ScGaAl6N8 [P1] / r2SCAN (remark: doubtful: it includes the strain energy of another functional's geometry) / energy relative to the composition-weighted average of GaAl₃N₄ and ScAl₃N₄ in their Cm forms: 5.195 meV atom⁻¹